amorphous indium zinc oxide with an atomic In:Zn ratio of 2:1, In atom (neighbours O at 2.07, 2.13, 2.21 and 2.22 Å; nearest metal Zn at 3.24 Å; 2.04 Å from the defect) with the most spin in its sphere at an O vacancy (charge +1; the missing O was bonded to 4 In; nearest metals In at 2.0 Å, In at 2.3 Å, In at 2.4 Å, In at 2.8 Å and Zn at 3.7 Å)
functional: r²SCAN
remark: not checked against measurements; a learned potential made the glass; the structure isn't a minimum in HSE06; it may ionize in a larger cell; this method's Ga and In couplings were 30 to 70% too small in two measured radicals; the isotropic part lacks core polarization; this form is never the stable one in HSE06
isotropic hyperfine parameter a for In-115: 3884 MHz
¹¹⁵In HFCC (smallest-magnitude principal component): 3791 MHz
principal ¹¹⁵In hyperfine coupling constant of intermediate magnitude: 3793 MHz
¹¹⁵In hyperfine interaction along the principal axis of strongest coupling: 4069 MHz

two-atom system of uncharged C and O in free space, collision: head-on, energy: CM frame, electronic state: lowest found
functional: scalar-relativistic CCSD(T)
remark: not checked against measurements
minimum internuclear distance at a collision energy of 1000 eV: 0.2164 Å
minimum internuclear distance at a collision energy of 3000 eV: 0.1175 Å

gas-phase dissociation SiMe3F⁺ → SiMe3 + F⁺
functional: ωB97M-V//ωB97X-D3(BJ)
remark: not checked against measurements
0 K dissociation energy: 14.53 eV

otherwise hydrogen-terminated Si(001) 2x1 surface with non-rebonded SB-type steps, reaction AsH3(g) → AsH2* + H* (dissociative adsorption) at two neighbouring atoms of a step's edge (bare Si and bare Si), 4.73 nm² supercell
functional: RPBE//r2SCAN+rVV10
remark: r2SCAN+rVV10 missed its lab check on barriers; a spin crossing wasn't calculated
activation barrier relative to the adsorbed state: 0.05 eV
transition state energy with respect to the isolated reactants: -0.01 eV
reverse activation energy: 1.94 eV